First-principles data

r2SCAN gives Ni3ZrHf2Mg3 (space group Amm2) a density of 7.594 g/cm³, a mean distance to the nearest neighbour of 2.621 Å, a lattice constant a of 3.503 Å, a lattice constant b of 12.33 Å, a lattice constant c of 7.062 Å and a mean distance from Zr to its 11 nearest neighbours of 2.945 Å.
r2SCAN gives AuCu5Mg8Ge2 (space group C2/m) a density of 5.468 g/cm³, a mean distance to the nearest neighbour of 2.701 Å, a lattice constant a of 15.06 Å, a lattice constant b of 4.486 Å, a lattice constant c of 7.794 Å and a β of the conventional cell of 99.78 °.
r2SCAN gives Au4K2AsPSe8 (space group P222) a density of 5.744 g/cm³, a mean distance to the nearest neighbour of 2.487 Å, a lattice constant a of 6.489 Å, a lattice constant b of 8.295 Å, a lattice constant c of 8.613 Å and a mean distance from P to its 4 nearest neighbours of 2.242 Å.
r2SCAN gives GaAl7Cd6Pt2Sr4 (space group I-42m) a density of 6.074 g/cm³, a mean distance to the nearest neighbour of 2.825 Å, a mean distance from Ga to its 4 nearest neighbours of 2.769 Å and a mean distance from Al to its 4 nearest neighbours of 2.668 Å.